Simulation summary

We ran HSE12s on AlGa₂As₃ in P3m1 and found that its computed bandgap is 1.79 eV.

We ran MGGAC on HfGeO₄ (hafnium germanate) in I4₁/amd and found that its computed bandgap is 5.44 eV.